Simulation summary

orthorhombic intermetallic Mg3Ni2Sn3 (No. 63)
functional: DFT-r2SCAN
absorption cross section per unit volume of a small sphere in water from 400 to 700 nm: 14 μm²/μm³
absorption cross section per unit volume of a small sphere in water from 700 to 1350 nm: 5.4 μm²/μm³

hexagonal neodymium iron phosphide Nd2Fe12P7 (No. 174)
functional: DFT-r2SCAN
absorption cross section per unit volume of a small sphere in water from 400 to 700 nm: 16 μm²/μm³
absorption cross section per unit volume of a small sphere in water from 700 to 1350 nm: 4.9 μm²/μm³

tetragonal intermetallic Sc5PdCu4 (No. 123)
functional: DFT-r2SCAN
absorption cross section per unit volume of a small sphere in water from 400 to 700 nm: 28 μm²/μm³
absorption cross section per unit volume of a small sphere in water from 700 to 1350 nm: 8.0 μm²/μm³

tetragonal intermetallic Nb2AuSn (No. 123)
functional: DFT-r2SCAN
absorption cross section per unit volume of a small sphere in water from 400 to 700 nm: 15 μm²/μm³
absorption cross section per unit volume of a small sphere in water from 700 to 1350 nm: 5.5 μm²/μm³